Simulation summary

When a Sr atom occupying a Ga lattice site in ordered Ga0.125Al0.875N (space group Cm) (an ordered alloy) is calculated with HSE (remark: a lower state may be missing; the host's gap may be too narrow; not checked against measurements), the transition level above valence band (+1/0) is 0.62 eV, the transition level below conduction band (+1/0) is 4.60 eV, the transition level above valence band (0/-1) is 1.35 eV and the transition level below conduction band (0/-1) is 3.88 eV.
When a Nb atom occupying a Cd lattice site in ordered Mg0.75Cd0.25Te (space group P-43m) (an ordered alloy) is calculated with DD-RSH-CAM (remark: spin-orbit coupling matters here, and is left out; less sure for a partly filled d or f shell), the transition level above valence band (+1/0) is 2.09 eV and the transition level below conduction band (+1/0) is 1.27 eV.
We ran r2SCAN with HSE06 band edges on Rh on Be's site in wurtzite BeO (space group P63mc) (remark: less sure for a partly filled d or f shell; an unsure finite-size correction; the carriers may be the host's own; a charge may not be stable; the host's gap may be too narrow) and found that its transition level above valence band (+3/+2) is 0.53 eV and its transition level below conduction band (+3/+2) is 9.03 eV.
We ran DD-RSH-CAM on a B atom occupying a Se lattice site in cristobalite-like GeSe2 (space group I-42d) (remark: a charge may not be stable) and found that its transition level above valence band (-1/-2) is 2.27 eV, its transition level below conduction band (-1/-2) is 0.59 eV, its transition level above valence band (-2/-3) is 2.33 eV and its transition level below conduction band (-2/-3) is 0.52 eV.
When a Gd atom occupying a Mg lattice site in ordered Mg0.25Zn0.75Se (space group P-43m) (an ordered alloy) is calculated with HSE06 + a hydrogenic model with r2SCAN's band mass (remark: the host's gap may be too narrow; this method missed its lab check; 4f levels left out), the transition level above valence band (+1/0) is 2.61 eV and the transition level below conduction band (+1/0) is 0.03 eV.
We ran r2SCAN with HSE06 band edges on a Cd atom occupying a Nb lattice site in zeta-Nb2O5 (remark: the host's gap is unsure; the carriers probably lie mostly on the host's atoms) and found that its transition level above valence band (+1/-3) is 1.53 eV and its transition level below conduction band (+1/-3) is 2.53 eV.
We ran G₀W₀@r2SCAN + r2SCAN relaxation energies on a W atom occupying an Al lattice site in ordered Ga0.25Al0.75P (space group P-43m) (an ordered alloy) (remark: spin-orbit coupling matters here, and is left out; less sure for a partly filled d or f shell; not converged with the cell's size; not checked against measurements) and found that its transition level above valence band (0/-1) is 2.36 eV.
We ran r2SCAN+rVV10 with HSE06 band edges on Re on As's site in As2Se3 (space group C2/m) (on the 4i site with 6 Se neighbours at a mean 2.68 Å) (remark: spin-orbit coupling matters here, and is left out; less sure for a partly filled d or f shell; a charge may not be stable; this method missed its lab check) and found that its transition level above valence band (+2/+1) is 0.21 eV and its transition level below conduction band (+2/+1) is 0.85 eV.
We ran HSE on a defect pair of a Mn atom occupying a Ga lattice site and interstitial N in GaN (in its lowest form at each charge) (remark: not checked against measurements) and found that its transition level above valence band (+1/0) is 1.01 eV, its pressure coefficient of the transition level's height above the valence band (+1/0) is 8 meV/GPa and its pressure coefficient of the transition level's depth below the conduction band (+1/0) is 30 meV/GPa.
When the B interstitial in ordered Mg0.5Zn0.5O (space group Pmc21) (an ordered alloy) is calculated with HSE06 + a hydrogenic model with r2SCAN's band mass (remark: a lower state may be missing; the host's gap may be too narrow; this method missed its lab check), the transition level above valence band (+1/0) is 3.78 eV and the transition level below conduction band (+1/0) is 0.08 eV.
When a Ni atom occupying an Y lattice site in bixbyite O3Y2 (on the Y site with 6 O neighbours at a mean 2.28 Å, net spin 0 μB at charge +1 and 1 μB at charge 0) is calculated with r²SCAN (remark: this method missed its lab check), the transition level above valence band (+1/0) is 0.94 eV and the transition level below conduction band (+1/0) is 3.73 eV.
When vanadium (V, which isn't a vacancy) on Ti's site in tetragonal SrTiO3 (space group I4/mcm) (net spin 1 μB at charge 0 and 2 μB at charge -1) is calculated with HSE (remark: depends on the cell's size; may include a distortion of the host itself), the transition level above valence band (0/-1) is 2.55 eV and the transition level below conduction band (0/-1) is 0.80 eV.
We ran HSE on a Nb atom occupying a B lattice site in zinc-blende AsB (remark: less sure for a partly filled d or f shell) and found that its transition level above valence band (+1/0) is 0.69 eV, its transition level below conduction band (+1/0) is 1.13 eV, its transition level above valence band (0/-1) is 1.19 eV and its transition level below conduction band (0/-1) is 0.64 eV.
We ran r²SCAN on amorphous MgSiO3 with one added Mo atom (mean over cells' lowest sites) (remark: not checked against measurements; a learned potential made the glass) and found that its transition level above valence band (+4/+3) is 0.45 eV, its transition level above valence band (+3/+1) is 2.29 eV and its transition level above valence band (+1/0) is 3.26 eV.
When a Se atom occupying an O lattice site in OZn (net spin 1 μB at charge +1 and 0 μB at charge 0) is calculated with DD-r2SCAN, the transition level above valence band (+1/0) is 0.69 eV and the transition level below conduction band (+1/0) is 2.66 eV.
We ran HSE on Sn on Ba's site in rhombohedral BaTiO3 (space group R3m) (remark: the host's gap is unsure) and found that its transition level above valence band (+2/0) is 1.84 eV and its transition level below conduction band (+2/0) is 2.32 eV.